In the lab, AlSCl (orthorhombic) shows a density of 1.87 g/cm³.
Task: estimate the HSE06+D3 result for AlSCl (space group R3m).
Answer: a-axis lattice constant 3.625 Å, lattice constant c 18.85 Å, density 2.193 g/cc, mean distance to the closest neighbouring atom 2.151 Å, d_min(Al–first shell) 2.076 Å and maximum distance from Al to its first-shell neighbors 2.300 Å